crystal & space group & case & functional & remark & ionization energy [eV] & lab value \\
\hline
calcite-type FeBO3 & - & (10-14) face & r2SCAN & - & 7.01 & - \\
silver rhodium sulfide AgRhS2 & P21/m & (100) face & r2SCAN+rVV10 & - & 5.57 & - \\
copper gold sulfide CuAuS & Cmme & (021) face & r2SCAN & - & 5.62 & - \\
Ag2MnGeTe4 & I-42m & (001) surface & r2SCAN & - & 5.09 & - \\
Cr2TeO6 & P42/mnm & (110) surface & r2SCAN+U & - & 6.92 & - \\
strontium gallium oxide Sr3Ga2O6 & I4/mmm & (001) face & r2SCAN & - & 4.26 & - \\
radium cobalt oxide Ra2CoO3 & Immm & (001) face, non-spin-polarized & r2SCAN+rVV10 & - & 1.59 & - \\
MgCdZn2O4 & I-42m & (102) surface & r2SCAN & - & 5.85 & - \\
ilmenite NiTiO3 & - & (10-14) face & r2SCAN & - & 6.56 & - \\
CaPb3Se4 & Cmmm & (201) surface & r2SCAN+rVV10 & - & 4.60 & - \\
K2SnS3 & P-1 & (101) surface & r2SCAN & - & 5.32 & - \\
2H-GaP & - & (10-10) face & r2SCAN+rVV10 & - & 5.42 & GaP (F-43m): ionisation energy = 6.05 eV \\
ordered CdSnAs1.5P0.5 & C2 & (001) face & r2SCAN & - & 4.83 & - \\
silver zinc gallium telluride AgZnGaTe3 & C2221 & (101) face & r2SCAN+rVV10 & - & 5.40 & - \\
Sr2CdSbP & Cmc21 & (130) face & r2SCAN+rVV10 & - & 3.62 & - \\
CsCu3O2 & P-3m1 & (0001) surface & r2SCAN & - & 2.10 & - \\
lutetium aluminum carbide LuAl3C3 & P63/mmc & (10-10) face & r2SCAN & - & 3.92 & - \\
TbTiO3F & P21/c & (010) face & r2SCAN & 4f levels left out & 7.46 & - \\
strontium lanthanum tungsten oxide SrLa2WO7 & P21/c & (100) face & r2SCAN & - & 3.97 & - \\
potassium lithium gallium fluoride K2LiGaF6 & Fm-3m & (111) face & r2SCAN & - & 7.18 & - \\
K2Zn(NH2)4 & P-1 & (110) face & r2SCAN+rVV10 & - & 3.82 & - \\
BeAl2O4 & Pnma & (121) surface & r2SCAN & - & 7.18 & - \\
ordered inverse spinel Zn2TiO4 & - & (110) face & r2SCAN+rVV10 & - & 6.16 & - \\
NaAlP2S6 & P-31c & (0001) face & r2SCAN & - & 6.88 & - \\
rubidium zinc sulfide Rb2Zn3S4 & Ibam & (001) face & r2SCAN & - & 2.76 & - \\
rhombohedral LaCuO3 & - & (10-14) face & r2SCAN+U & - & 6.02 & - \\
potassium copper telluride KCu3Te2 & C2/m & (001) face & r2SCAN+rVV10 & - & 1.85 & - \\
sodium thallium thorium telluride NaTl3Th2Te6 & C2/m & (001) face & r2SCAN+rVV10 & - & 4.41 & - \\
YAuO2 & P63/mmc & (10-10) surface & r2SCAN & - & 5.60 & - \\
Na4SiO4 & P-1 & (101) face & r2SCAN & - & 4.18 & - \\
Ag2InGaS4 & I-42m & (001) surface & r2SCAN & - & 5.29 & - \\
Tl3AgTe2 & P21/c & (110) surface & r2SCAN+rVV10 & - & 4.46 & - \\